Calculated properties

| compound | theory | shortest C–Pt bond length between adsorbate and surface [angstrom] | largest C-C bond length inside the adsorbate [angstrom] |
|---|---|---|---|
| cyclo[CH₂CH₂CHCHCH₂CHCHCH] surface species on platinum (111) | rev-vdW-DF2 | 2.11 | 1.53 |